Calculated properties

Calculations on the reaction Ge-Se + HBr → Ge-Br + H-Se of one molecule with one Ge-Se bond in glassy GeSe2 (initial state with the molecule next to one 2.5 Å bond chosen for a low-lying TS, where the attacked Ge has 3 Se neighbors and the leaving Se has 2 Ge, at 93° to that bond) with r2SCAN+rVV10 (remark: a learned potential made the glass) yield a distance between the attacked Ge and the leaving Se of 2.51 angstrom, a Ge···Br separation of the attacked centre and the guest molecule's Br of 7.47 angstrom, a distance of the transferred hydrogen atom from the molecule's bromine atom of 1.45 angstrom and an interatomic distance between the departing Se and the migrating H of 6.05 angstrom.

Calculations on the reaction Ge-Se + NH3 → Ge-NH2 + H-Se of one molecule with one Ge-Se bond in glassy GeSe (with the unreacted molecule near a typical 2.4 Å bond between the Ge to be attacked (4 Se neighbors) and the leaving Se (2 Ge neighbors, bond angle 98°)) with r2SCAN+rVV10 (remark: a learned potential made the glass; other bonds change too) yield a distance between the attacked Ge and the leaving Se of 2.41 angstrom, a Ge···N separation of the attacked centre and the guest molecule's N of 3.53 angstrom, a distance of the transferred hydrogen atom from the molecule's nitrogen atom of 1.02 angstrom and an interatomic distance between the departing Se and the migrating H of 3.20 angstrom.